Computed values

We ran SevenNet-0 (machine-learned potential) on the (001) surface of orthorhombic MnP (Pnma) (11.7 Å film) and found that its surface energy is 1.60 J/m2. We ran HSE03 on orthorhombic ordered InP0.25As0.5Sb0.25 (Pmm2, no. 25) and found that its calculated band gap is 0.00 eV. We ran DFT-PBE on the (10-10) surface of AuCuSn2 (P-3m1) (7.5 Å film) and found that its work function is 4.17 eV. When a neutral S vacancy (next to 3 Mo) in TiMoS4 (P-6m2) (24-atom cell, from the pure elements) is calculated with rev-vdW-DF2, the formation energy is 3.46 eV. We ran DFT-PBEsol on geikielite (magnesium titanate) (R-3, no. 148) and found that its lattice constant a is 5.052 Å, its lattice constant c is 13.87 Å, its density is 3.906 g/cm³, its mean distance to the nearest neighbour is 1.900 Å and its shortest distance between two atoms is 1.863 Å. When it is measured, a = 5.053, c = 13.89 Å (ilmenite, powder) and the density is 3.91 g/cm³ (298 K). When cubic AgPb3 (Fm-3m, no. 225) is calculated with DFT-r2SCAN (remark: doubtful: the cell and its end members may not have kept one structure), the energy of mixing from Pb and Ag in the Im-3m structure is 132.6 meV/atom. When an atomically thin sheet of rhombohedral ordered Ge0.5Si0.5CrTe3 (R3, no. 146) (2 ML) is calculated with DFT-r2SCAN, the calculated band gap is 0.64 eV. When Hf3AsPS3 (P-6) is calculated with PET-OMAD-S (machine-learned potential), the highest zone-centre vibration of the computed cell is 401.8 cm⁻¹. When B substituting for Si (site 4 of 4) in Sn9Si7 (Cmm2) (14.3% B) is calculated with DFT-PBEsol, the density of states within about 0.4 eV of the Fermi level is 0.155 states/eV per atom. When orthorhombic GeSi5 (Imm2, no. 44) is calculated with DFT-PBE, the calculated smallest direct gap is 1.057 eV. When tetragonal ordered Hf0.5Zr0.5SiO4 (I-4m2, no. 119) is calculated with DFT-PBE, the calculated band gap is 4.82 eV. When a sheet of BO2N (Pmm2) (3 layers) is calculated with PBE+D3(BJ), the cleavage energy is 0.26 J/m2. We ran DFT-r2SCAN on hexagonal VNb2CN2 (P-6m2, no. 187) and found that its density of states within about 0.4 eV of the Fermi level is 0.412 states/eV per atom. We ran DFT-PBE on HfTiGe2 (Pmma) and found that its density of states within about 0.4 eV of the Fermi level is 0.552 states/eV per atom. When a (11-20)-oriented surface of rhombohedral PdHfO3 (R-3, no. 148) (8.2 Å thick layer) is calculated with DFT-PBE, the distance between the film's outermost nuclei is 7.450 Å. When a Ge-for-Bi substitution (Ge_Bi) in orthorhombic BiSbS2I2 (Pmc21, no. 26) (substituted fraction x = 1/4) is calculated with PBE+D3(BJ), the lattice constant a is 4.049 Å, the lattice constant b is 10.17 Å, the lattice constant c is 8.446 Å, the mean distance from the doped site to its 3 nearest neighbours is 2.416 Å and the change in volume per atom is -1.223 %.